Q: What does MACE-MPA-0 (machine-learned potential) give for Nb3Ti2HfC6 in C2/m?
A: The E_form is -0.8 eV atom⁻¹.

Q: What does PBE+D3(BJ) give for CdI2-type PtSe2?
A: The near-Fermi-level density of states (DOS, window half-width ≈ 0.2 eV) is 0.252 states/eV per atom and the average electron speed at the Fermi level is 4.654 10⁵ m/s.

Q: What does DFT (PBEsol) give for V_Mo^0 (site 1 of 2) in Mo2WTaP4 in Amm2 (24-atom supercell, referenced to the pure elements)?
A: The formation energy E_f is 2.2 eV.

Task: estimate the DFT (PBE) result for ordered PtGe0.5Si0.5(010) in Pmc21 (6.1 Å thick film).
Answer: near-Fermi-level density of states (DOS, window half-width ≈ 0.2 eV) 0.544 states/eV per atom

Q: What does r2SCAN meta-GGA give for the (001) surface of Al in Fm-3m (12.1 Å film)?
A: The WF is 4.3 eV.
As measured, it has a work function of 4.41 eV (fcc, (001) face).

Task: estimate the PET-OMat-S (machine-learned potential) result for Pd2Co2N in P4/mmm (remark: doubtful: the cell and its end members may not have kept one structure).
Answer: mixing energy relative to Co4N and Pd4N in the Pm-3m structure -27.81 meV/atom

Q: What does r2SCAN meta-GGA give for V_Te^0 (site 2 of 5) in Ge2BiSbTe5 in Cm (36-atom supercell, referenced to the pure elements) (remark: doubtful: it includes the strain energy of another functional's geometry)?
A: The formation energy E_f is 1.0 eV.

Q: What does DFT (PBE) give for a slab cut parallel to the (100) plane of ordered Hf0.5Ti0.5O2 (ca. 8 Å thick)?
A: The calculated VBM–CBM gap is 3.0 eV.